When an O vacancy near the SiO2/4H-SiC interface on the polar basal-plane faces (0.9 Å into a-SiO2 from interface 1, SiO2/4H-SiC(0001) (Si face)) is calculated with TASK (remark: one site in one model; shallow levels aren't counted), the energetically favored charge state across the whole 4H-SiC bandgap is 0.00 e.